DFT results

Compound; System; Theory; Remark; Isotropic ⁶⁹Ga hyperfine coupling a [MHz]; Axial ⁶⁹Ga hyperfine coupling b (A∥ = a + 2b) [MHz]
GaN; Ca–Mg complex (CaGa–MgGa), charge 0, spin 1, about C1 symmetry, nucleus: Ga with 4 N at 1.93 to 1.95 Å, 5.38 Å from the atom with the most spin; DD-PBE0 on HSE06 geometries; the isotropic part lacks core polarization; -47.6; 1.12